We ran r2SCAN on C7H9ClN4O [P-1] and found that its Eg (r2SCAN, no SOC) is 3.29 eV.
We ran r2SCAN+U on NaPbCrF6 [P-31c] and found that its conduction-band effective mass parallel to the ab plane is 3.1 mₑ and its electron m* (∥ c) is 1.7 mₑ.